First-principles data

With r2SCAN+rVV10, we obtain for a 6-atom In cluster on Si(111), with one CH3 on each top Si atom (lowest flat-lying form) (remark: may include a change of the surface itself) a shortest In-In distance within the cluster of 2.83 Å, a shortest distance to a surface H atom of 3.19 Å, a net Bader charge on the cluster of 0.12 e, a net Hirshfeld spin moment on the cluster of 0.0 μB and an adhesion energy against the free cluster frozen in this shape (positive if bound) of 0.83 eV.